With HISS, we obtain for the S-decorated V_N near the interface between SiO2 and the polar GaN surfaces (SiO2/GaN interface 1, gallium-polar (0001) orientation of the GaN, 1.3 Å into the GaN) (remark: one site in one model; shallow levels aren't counted; the defect moves or rebonds away from this site) a stable charge with the Fermi level at the VBM of GaN of 1 e and a stable charge with the Fermi level at the CBM of GaN of -1 e.
Calculations on an O vacancy with added H near the interface of Al2O3 on GaN(0001) (1.1 Å into the amorphous Al2O3 from interface 1, the Ga face, (0001), of GaN against Al2O3) with r2SCAN meta-GGA (remark: one site in one model; shallow levels aren't counted; the passivant doesn't stay bonded at the defect; includes a wider rearrangement of the stack) yield a stable charge with the Fermi level at the VBM of GaN of 3 e and a stable charge with the Fermi level at the CBM of GaN of 1 e.